[HSE06] Mg₅CdTe₂SSe₃ [Pmm2] (remark: doubtful: the cell and its end members may not have kept one structure): energy relative to the composition-weighted average of Mg₅CdS₃Se₃ and Mg₅CdTe₃Se₃ in their Pmm2 forms = 16.08 meV atom⁻¹